HSE06 predicts that Li on Mg's site next to Li on Mg's site in MgO (Fm-3m) (charge -1, spin 1/2, about C2v symmetry, nucleus: Mg with 6 O at 2.06 to 2.14 Å, 4.78 Å from the atom with the most spin, mean of 2 alike) (remark: HSE06, which gave the structure, may spread the hole too far) has a ²⁵Mg NQCC of -1.61 MHz, a η of 0.13 and a Voronoi spin population of the atom of 0.000 electrons.
r²SCAN on HSE06 geometries predicts that the P_C-Mg_Si complex in 4H-SiC (P6₃mc) (4H polytype, charge +2, spin 3/2, on the quasi-cubic site of C and the quasi-cubic site of Si, about C3v symmetry, nucleus: Mg with 4 C at 2.09 to 2.36 Å and 1 P at 2.39 Å, part of the defect, 2.09 Å from the atom with the most spin) has a ²⁵Mg NQCC of 2.44 MHz and a Voronoi spin population of the atom of 0.134 electrons.
r²SCAN on HSE06 geometries predicts that Ca on Ga's site next to Mg on Ga's site in wurtzite GaN (P63mc) (charge -1, spin 1/2, about Cs symmetry, nucleus: Mg with 4 N at 2.01 to 2.09 Å, part of the defect, 2.09 Å from the atom with the most spin) has a ²⁵Mg NQCC of 10.4 MHz and a Voronoi spin population of the atom of -0.001 electrons.
PBEsol on HSE06 geometries gives the Mg_Zn-Li_Zn complex in ZnO (charge 0, spin 1/2, about Cs symmetry, nucleus: Mg with 4 O at 1.93 to 1.97 Å, part of the defect, 3.28 Å from the atom with the most spin) (remark: another electronic state than HSE06's) a ²⁵Mg NQCC of -3.16 MHz and a Voronoi spin population of the atom of 0.000 electrons.